First-principles data

| compound | system | theory | remark | Q_Bader (mean) of added H bound to 1 O [e] | ⟨d(H–O)⟩ for added H bonded to 1 O [angstrom] |
|---|---|---|---|---|---|
| rearranged fluorinated h-La2O3(0001) (with F) plus 5.0 nm⁻² of adsorbed HF | 1.20 nm² slab cell | r2SCAN+rVV10 | a rebuilt layer, which a real surface needn't reach | 0.56 | 0.962 |